Calculated properties

Ga7AlAs8 (space group F-43m, cubic), Re-for-Al substitution (Re_Al), ordered phase of the alloy by r2SCAN meta-GGA => QTAIM charge of the Re atom with the defect in the +1 charge state 0.49 e, QTAIM charge of the Re atom with the defect in the 0 charge state 0.41 e